Simulation summary

zinc-blende GaP (space group F-43m), interstitial P, in its lowest form at each charge
functional: DFT-r2SCAN
remark: not checked against measurements
trace of the relaxation volume tensor for q = -1, EF at the VBM: 22.8 Å3
defect relaxation volume in charge state -1 at EF = E_CBM: 25.8 Å3
minimum dE_f/dε over defect orientations for biaxial tensile strain in the (001) plane, q = -1, EF at the VBM: -225 meV/%
upper bound over defect orientations of the formation energy change per unit tensile biaxial strain in the (001) plane, charge -1, Fermi level at VBM: -38 meV/%
dE_f/dε for uniaxial stress ∥ [110] (ε > 0 in tension, q = -1, EF = E_VBM, min. over orientations): -110 meV/%
max. dE_f/dε over orientations (uniaxial stress ∥ [110], tensile ε > 0, q = -1, EF = E_VBM): -18 meV/%

solid Pb(C9H10NS2)2 (C9H10NS2 has SMILES CN(Cc1ccccc1)C(=S)[S-]), molecular crystal, space group P2/c, 2 formula units per primitive cell
functional: rev-vdW-DF2
mean r(Pb–S): 2.833 angstrom
shortest intermolecular hydrogen–hydrogen contact distance: 2.08 angstrom
shortest non-bonded C...H distance between molecules: 2.72 angstrom
shortest intermolecular carbon–carbon contact distance: 3.29 angstrom
shortest non-bonded Pb...S distance between molecules: 3.71 angstrom

α-cristobalite SiO₂(101) with single silanols (one OH per surface Si) at 4.9 per nm², reaction O-AlEt2* → O-AlHEt* + CH2=CH2 (β-hydride elimination; following O-H* + AlEt3 → O-AlEt2* + C2H6; the grafted Al is bonded to one O and one OH of the surface), 1.63 nm² cell
functional: transition-state theory on HSE06-D3(BJ)//r2SCAN+rVV10
remark: not checked against measurements
log10[k(100 °C)/s⁻¹]: -12.9
log10[k(200 °C)/s⁻¹]: -7.4
log10[k(300 °C)/s⁻¹]: -3.7
log10[k(400 °C)/s⁻¹]: -1.2

the gas-phase dissociative ionization e⁻ + ZrCl3(NSi2H6) → ZrCl2(NSi2H6)⁺ (rearranged) + Cl + 2 e⁻
functional: r2SCAN-D4//ωB97X-D3(BJ)
remark: not checked against measurements
thermochemical reaction threshold ΔE(0 K): 11.43 eV

substitutional Y_Hf defect at the (010) 180° domain wall of Pca2_1 Hf₀.₅Zr₀.₅O₂, with the tetragonal pattern kept and the polar layers in register, cations ordered in planes that alternate along c, at -2% biaxial strain across the polar axis, charge -1, defect at (0, 0, 0) of the non-polar parent's cell, one defect per 53 Å² of wall, wall moving with oxygen staying in its cation tetrahedron
functional: LDA on r2SCAN+rVV10 geometries
remark: not checked against measurements; the periodic cell distorts the wall's potential step; a lower state, in which the wall leaves or distant rows reverse, isn't counted; corrected for a drift in the clean cell's energy; no true barrier, as the top lies below an end in this method; uncorrected for its images' field, which can attract the wall
Eb (wall step through the defect, easier direction): -0.044 eV
harder-direction activation barrier for a domain-wall step across the defect: 0.254 eV

InAs (space group F-43m), perfect screw dislocation, Burgers vector 1/2⟨110⟩, line along ⟨110⟩, core structure: glide set, reconstructed with a double period, dipole array with cores 21 Å apart
functional: HSE06 on r2SCAN geometries
remark: the same calculation in r2SCAN missed its lab check; the lowest core is split in two, so its energy depends on the cell
core energy relative to the lowest-energy core structure in r2SCAN: 0.024 eV/Å

indium gallium zinc oxide (space group P2/m), Ga–vacancy defect pair (GaZn–VZn), Ga and Zn ordered in rows, charge 0, spin 1/2, about Cs symmetry, nucleus: In with 6 O at 2.13 to 2.24 Å, 2.22 Å from the atom with the most spin, mean of 2 alike
functional: DFT-HSE06
remark: this charge is never the stable one
indium-115 quadrupole coupling constant eQV_zz/h: 188 MHz
quadrupolar asymmetry parameter ηQ: 0.62
net spin within the atom's Voronoi cell: -0.006 electrons
site-projected net spin of s character (PAW sphere): -0.007 electrons
site-projected net spin of p character (PAW sphere): -0.006 electrons
d-projected spin magnetization within the atom's PAW sphere: 0.003 electrons

an O vacancy in amorphous In-Ga-Zn oxide (In:Ga:Zn = 10:1:1), mean over samples, Fermi level at the conduction band minimum, against ½O2
functional: DFT-HSE06
remark: a learned potential made the glass; not checked against measurements
lowest defect formation energy over all sites, charge state +2: 1.10 eV
lowest defect formation energy over all sites, charge state 0: 2.21 eV

reaction Ir(EtCp)* + H* → Ir* + EtCpH* on Ir(211), EtCpH: 1-ethylcyclopentadiene
functional: RPBE//rev-vdW-DF2
remark: this method puts whole depositions too far uphill
reaction energy with each species adsorbed separately: 0.25 eV

N-doped amorphous In-Ga-O (one N_O, In:Ga = 2:1), at an O site originally bonded to Ga at 1.90 Å, In at 2.14 Å, In at 2.20 Å, In at 2.43 Å, Fermi level at the conduction band minimum, against ½N2 and ½O2
functional: HSE06 (relaxed in HSE06)
remark: a learned potential made the glass; not checked against measurements, and a related check on crystals missed; one site in one model
energy required to form the defect in charge state +1: 5.45 eV
energy required to form the defect in charge state 0: 4.94 eV
energy required to form the defect in charge state -1: 4.14 eV

bare TiN(100), reaction SiMe3Cl → SiMe3* + Cl* (SiMe3Cl = chlorotrimethylsilane), 1.16 nm² cell, gas at 10 Pa
functional: transition-state theory on optB88-vdW//r2SCAN+rVV10
remark: r2SCAN+rVV10 missed its lab check on sticking probabilities; its electronic state is in doubt; the product can fall back, so it assumes a further step that takes 1 s
common logarithm of the net per-site reaction rate in s⁻¹ at 150 °C, competition from other reactions ignored: -2.6
common logarithm of the net per-site reaction rate in s⁻¹ at 250 °C, competition from other reactions ignored: -4.2
common logarithm of the net per-site reaction rate in s⁻¹ at 350 °C, competition from other reactions ignored: -5.4
common logarithm of the net per-site reaction rate in s⁻¹ at 450 °C, competition from other reactions ignored: -6.4

amorphous Al2O3 with 7.2 OH per nm², WCl5 adsorbed on a full inhibitor layer of aniline (bound by aniline + OH* → C6H6N* + H2O; 4.5 per nm²), 1.11 nm² cell
functional: rev-vdW-DF2//r2SCAN+rVV10
remark: not checked against measurements; one patch of a glass that a learned potential made; the slab has a lower form
ΔE_ads for the molecularly adsorbed state (negative = stable): -0.42 eV

Al_In with added H near the a-HfO₂/a-In₃GaZn₂O₈ interface, 1.5 Å into the amorphous In3GaZn2O8 from interface 1
functional: DFT-r2SCAN
remark: one site in one model; shallow levels aren't counted; the passivant doesn't stay bonded at the defect; its depth differs with its charge
stable charge state q for any EF in the a-In₃GaZn₂O₈ gap: 1 e

amorphous multicomponent oxide with In, Ga and Zn cations in a mole ratio of 5:1:6, Zn atom (neighbours O at 1.95, 1.96 and 2.06 Å; H at 1.69 Å; nearest metal Zn at 2.74 Å; 1.69 Å from the defect) at an O vacancy holding one H (charge +1; as H on metal; the missing O was bonded to 2 In and 2 Zn; nearest metals Zn at 2.2 Å, In at 2.2 Å, Zn at 2.6 Å, Zn at 2.6 Å and In at 2.7 Å)
functional: HSE06 ΔSCF on r2SCAN geometries
remark: not checked against measurements; a learned potential made the glass; without the cell's charged background, about 0.2 eV higher per unit of positive charge
Zn 2p core-level shift (CLS) from the mean Zn binding energy in the pristine film: 0.30 eV

H/Si(001)-(2×1), band of the twist of SiH2 bonded to two Si (one mode per cell) at the reacting site before the step H* + H* → H2(g) (with both atoms from the first of two neighbouring top atoms that aren't dimerised (SiH-H and GeH-H); each site atom also has an outer H), 2.4 nm² cell
functional: r2SCAN+rVV10
harmonic frequency: 605 cm^-1
vibrational wavenumber in the harmonic approximation with hydrogen exchanged for deuterium: 428 cm^-1

m-hafnium dioxide, P substituting for O (PO), on the O site with 3 Hf neighbours at a mean 2.08 Å, net spin 0 μB at charge +5 and 1 μB at charge +4, in a metastable form at charge +4
functional: HSE06 + one-dimensional multiphonon theory
remark: it has rearranged away from the named sites; one charge is never the lowest (negative U); other routes probably dominate; such values missed their lab check badly, and real capture can be far faster
electron trapping cross-section at 300 K, direct multiphonon mechanism, trap charge +5 before capture: 1.6e-18 cm²
electron trapping cross-section at 150 K, direct multiphonon mechanism, trap charge +5 before capture: 1.5e-18 cm²
electron trapping cross-section at 450 K, direct multiphonon mechanism, trap charge +5 before capture: 3.5e-18 cm²
electron trapping coefficient at 300 K via direct multiphonon emission, trap charge state +5 prior to capture: 1.5e-11 cm³/s
thermal activation energy of σn near 300 K, electron capture at q = +5: 0.03 eV